{"compound": "RbLi₃S₂", "space_group": "C2/m", "method": "r²SCAN", "hole effective mass (harmonic mean over directions) [m0]": 1.605}
{"compound": "C₂H₃N₅O₂", "space_group": "P2₁2₁2₁", "method": "HSE06+D3(BJ)", "remark": "doubtful", "hole effective mass (harmonic mean over directions) [m0]": 7.258}
{"compound": "ScIn5B2N8", "space_group": "P3m1", "method": "LAK", "hole effective mass (harmonic mean over directions) [m0]": 0.410}
{"compound": "AlAsO₄ (aluminium arsenate)", "space_group": "C222₁", "system": "(001)-plane biaxial strain: -3%, cell clamped out of plane", "method": "HLE16", "hole effective mass (harmonic mean over directions) [m0]": 3.492}
{"compound": "Li₂MnSnS₄", "space_group": "Pc", "method": "GGA-PBEsol", "hole effective mass (harmonic mean over directions) [m0]": 0.845, "largest atomic spin magnetic moment [μB]": 4.046}
{"compound": "LaGdGeN₂O₂", "space_group": "P3m1", "method": "GGA-PBEsol", "hole effective mass (harmonic mean over directions) [m0]": 2.256, "largest atomic spin magnetic moment [μB]": 6.778}
{"compound": "COS (carbon oxysulfide)", "space_group": "R3m", "system": "at 1.5 GPa", "method": "r2SCAN-L", "hole effective mass (harmonic mean over directions) [m0]": 3.601}
{"compound": "C₂₀H₁₀N₄O₂", "space_group": "P1̄", "system": "at 1 GPa", "method": "rVV10", "hole effective mass (harmonic mean over directions) [m0]": 2.724}
{"compound": "Ag₂PbMo₂O₈", "space_group": "R3̄m", "method": "GGA-PBEsol", "hole effective mass (harmonic mean over directions) [m0]": 0.768}
{"compound": "Mg4SiGe3P2As6", "space_group": "P1", "method": "r²SCAN", "hole effective mass (harmonic mean over directions) [m0]": 0.251}
{"compound": "BeHg₃S₄", "space_group": "P4̄3m", "system": "at 1 GPa", "method": "rSCAN", "hole effective mass (harmonic mean over directions) [m0]": 0.867, "median optical transition energy [eV]": 4.841}
{"compound": "HfSn₃S₇Se", "space_group": "R3m", "system": "(0001)-plane biaxial strain: -2.4%", "method": "GGA-PBEsol", "hole effective mass (harmonic mean over directions) [m0]": 0.721, "E_strain [meV per atom]": 8.136, "⟨σ∥⟩ (tension positive) [GPa]": -2.362}
{"compound": "K5AgO2Se", "space_group": "P4/mmm", "system": "+1% uniaxial strain along [001]", "method": "DFT-LDA", "remark": "doubtful", "hole effective mass (harmonic mean over directions) [m0]": 2.146}
{"compound": "WCl6", "space_group": "R-3", "system": "at 3 GPa", "method": "rev-vdW-DF2", "hole effective mass (harmonic mean over directions) [m0]": 0.656}
{"compound": "KAsF₄", "space_group": "Pmn2₁", "method": "GGA-PBEsol", "remark": "doubtful", "hole effective mass (harmonic mean over directions) [m0]": 6.149}
{"compound": "C₆N₆O₃", "space_group": "P2₁", "method": "HSE06+D3(BJ)", "remark": "doubtful", "hole effective mass (harmonic mean over directions) [m0]": 4.982}